First-principles data

With G0W0 from r²SCAN, we obtain for Sc3Zr5Ti [P-62m] (start: r²SCAN) a hot-electron lifetime at 2 eV (G0W0) of 5.8 fs, a G₀W₀ IMFP for 2 eV electrons of 0.9 nm, a G0W0 quasiparticle lifetime of holes 2 eV below the Fermi level of 2.2 fs, a hot-hole inelastic mean free path λ<sub>h</sub> at 2 eV from one-shot GW of 0.6 nm and a G₀W₀ IMFP for 5 eV electrons of 0.3 nm.

Calculations on ZnBeSeS [R3m] (temperature: 300) with Boltzmann equation in r²SCAN+rVV10 yield a r²SCAN+rVV10 κ<sub>l</sub>,avg at T = 300 K of 30.5 W/m·K, a lattice contribution to the thermal conductivity along the least conducting axis at 300 K, calculated by solving the BTE with the r²SCAN functional of 26.77 W/m·K, a ratio of maximum to minimum directional lattice thermal conductivity at 300 K from the Boltzmann transport equation with the r2SCAN functional of 1.21, an average phonon linewidth-to-frequency ratio at 300 K from the Boltzmann transport equation with r2SCAN of 0.62 % and a r2SCAN BTE coherent share of κ<sub>lat</sub> at 300 K of 0.28 %.

With Boltzmann equation in r²SCAN, we obtain for the copper beryllium gallium telluride CuBe<sub>2</sub>GaTe<sub>4</sub> [I-42m] (temperature: 300) an avg. lattice thermal conductivity (LTC) at 300 K with the r2SCAN meta-GGA of 19.3 W/m·K, a lattice contribution to the thermal conductivity along the least conducting axis at 300 K, calculated by solving the BTE with the r²SCAN functional of 16.98 W/m·K, a ratio of maximum to minimum directional lattice thermal conductivity at 300 K from the Boltzmann transport equation with the r2SCAN functional of 1.21, an average phonon linewidth-to-frequency ratio at 300 K from the Boltzmann transport equation with r2SCAN of 0.72 % and a r2SCAN BTE coherent share of κ<sub>lat</sub> at 300 K of 0.49 %.

Calculations on Ag2SiTe3 [Cc] with HSE06 yield a calculated E<sub>g</sub>^dir of 1.00 eV.